orthorhombic LaZr₂Sn (No. 63), (001) slab, 8.8 Å film by DFT (r2SCAN) (remark: doubtful: it includes the strain energy of another functional's geometry) => surface formation energy 1.4 J/m^2
rhombohedral B₅PAs₃Sb (No. 160), (112̄0) slab, 3.4 Å film by DFT (r2SCAN) => surface formation energy 1.0 J/m^2
tetragonal MgY₂Ga₂ (No. 127), (100) slab, 7.3 Å film by PET-OMAD-S (machine-learned potential) => surface formation energy 1.3 J/m^2
Hf2MoPd (P4/mmm), (110) surface, 9.3 Å film by r²SCAN+SOC (remark: doubtful: it includes the strain energy of another functional's geometry) => surface formation energy 2.2 J/m^2
V2RhPd2 (I4/mmm), (110) surface, 5.7 Å film by PET-OMat-S (machine-learned potential) => surface formation energy 2.2 J/m^2
TiSn2 (Fddd), (010) surface, 7.3 Å film by hybrid DFT (HSE06) (remark: doubtful: it includes the strain energy of another functional's geometry) => surface formation energy 1.0 J/m^2
monoclinic MgCdZn₄O₆ (No. 12), (100) slab, 19.5 Å film by DFT (r2SCAN) => surface formation energy 1.0 J/m^2
Fe3Al2Ge (P63/mmc), (10-10) surface, 12.6 Å film by hybrid DFT (HSE06) (remark: doubtful: it includes the strain energy of another functional's geometry) => surface formation energy 1.5 J/m^2